Calculated properties

- Si, W_i, charge +1, spin 1/2, about C3v symmetry, nucleus: Si with 4 Si at 2.35 to 2.36 Å, 4.53 Å from the atom with the most spin, mean of 3 alike: HSE06 (remark: sensitive to the k-mesh; the isotropic part lacks core polarization) isotropic ²⁹Si hyperfine coupling a -8.43 MHz, axial ²⁹Si hyperfine coupling b (A∥ = a + 2b) -0.44 MHz